Computed values

crystal, symmetry, method, magnetization M [μB/atom]
TiIn2, P4/mmm, DFT (PBE), 0.2